First-principles data

We ran r2SCAN on AgAs2O6 [C2/m] and found that its D$_{calc}$ is 5.91 g/cm3, its E$_{hull}$ (compound itself excluded from the hull) is -25 meV per atom and its cohesive energy of the solid is 3.90 eV/atom.
When LiI$_7$O$_{18}$ [P3] is calculated with r2SCAN+rVV10, the V/N is 14.5 Å³/atom.
When MnThSi [P4/nmm] is calculated with r2SCAN with spin-orbit coupling in second variation, the r2SCAN m$_{orb}$ at the site with the largest local moment is -0.018 μB.
When NaCl-type cuprous chloride is calculated with r2SCAN+rVV10, the net spin moment is 0.00 μB per atom.